DFT results

[PBEsol on HSE06 geometries] β-Si3N4 [P63/m], interstitial H, charge 0, spin 1/2, about C3h symmetry, nucleus: N with 3 Si at 1.74 Å, 2.8 Å from the atom with the most spin, mean of 6 alike (remark: this charge is never the stable one): isotropic ¹⁴N hfcc = 0.05 MHz, axial part b of the ¹⁴N hyperfine interaction (A∥ = a_iso + 2b) = 0.65 MHz, e²Qq/h (¹⁴N) = -2.20 MHz, spin density integrated over the atom's Voronoi cell = 0.010 electrons